PBEsol-1/2 gives zirconium orthosilicate (ZrSiO4) (space group I4_1/amd, no. 141) an excess of the least direct gap over the band gap in PBEsol-1/2 of 0.27 eV. PBEsol-1/2 predicts that spinel HgAl2S4 has an excess of the least direct gap over the band gap in PBEsol-1/2 of 0.00 eV.